Computed values

According to r²SCAN, tantalum tungsten carbide (Ta₂WC₃) (space group P3̄m1, No. 164) has a crystal density of 14.78 g/cm^3, an average nearest-neighbor distance of 2.212 Å, a length of lattice vector a of 3.137 Å, a unit cell dimension c of 7.672 Å and an average W-site bond length (6 nearest neighbors) of 2.199 Å.
According to GGA-PBEsol, Ga₄PAs₂Sb (space group Cm, No. 8) has a crystal density of 5.161 g/cm^3, an average nearest-neighbor distance of 2.424 Å, a length of lattice vector a of 13.41 Å, a b-axis lattice constant of 4.044 Å, a unit cell dimension c of 7.009 Å and an angle β between the conventional lattice vectors a and c of 100.0 deg.